r²SCAN predicts that ZrFe$_{3}$Ge$_{2}$ in P6$_{3}$/mmc, #194 has a colour CIELAB (L*) of 78, a colour CIELAB (a*) of 2, a colour CIELAB (b*) of 7 and a colour CIELAB (C*) of 7. r2SCAN+rVV10 predicts that La$_{6}$Sb$_{3}$AsP$_{2}$ in C2/m, #12 has a colour CIELAB (L*) of 63, a colour CIELAB (a*) of 2, a colour CIELAB (b*) of -7 and a colour CIELAB (C*) of 7. r²SCAN gives Y$_{2}$MgZn$_{4}$Al$_{3}$ in P$\bar{4}$m2, #115 a colour CIELAB (L*) of 80, a colour CIELAB (a*) of -1, a colour CIELAB (b*) of 4 and a colour CIELAB (C*) of 4. r²SCAN predicts that BaIn$_{2}$Ge$_{2}$ in P$\bar{3}$m1, #164 has a colour CIELAB (L*) of 75, a colour CIELAB (a*) of -1, a colour CIELAB (b*) of -6 and a colour CIELAB (C*) of 6.